DFT results

An O atom (neighbours Ga at 1.89 Å (which has 4 O), Ga at 2.04 Å (5 O), Zn at 2.08 Å (4 O), Zn at 2.16 Å (4 O); 3.71 Å from the defect) at an O vacancy (charge +2; the missing O was bonded to 1 Ga and 2 Zn; nearest metals Zn at 2.3 Å, Zn at 3.0 Å, Ga at 3.4 Å, Zn at 3.5 Å and Ga at 3.6 Å) in amorphous InGaZnO4 (1 eV broadening, energy scale calibrated to ZnO's measured peak) was studied in LAK with a full core hole on r2SCAN geometries (remark: not checked against measurements; a learned potential made the glass; includes a lasting rearrangement of the glass), where its X-ray absorption cross-section σ at O K-edge peak 1 of 2 equals 1.42 Mb and its X-ray absorption cross-section σ at the 2nd of 2 O K-edge peaks equals 0.61 Mb.